DFT results

pristine monoclinic HfO₂(001), surface Hf atom (bonded to 5 O, and to O of the adsorbate; 0.8 Å below the adsorbate-free surface's top heavy atom) beside reacted O3 (split into O2 (on Hf) and O (on Hf and O)), 0.95 nm⁻² coverage by HSE06 ΔSCF on r²SCAN+rVV10 geometries (remark: its lab check passed, but had no case like this; the surface is metastable, as it has a lower form; other products may be lower; less sure for a transition metal in a compound) -> core-level Hf 4f7/2 binding-energy shift (relative to the substrate's own line) -0.03 eV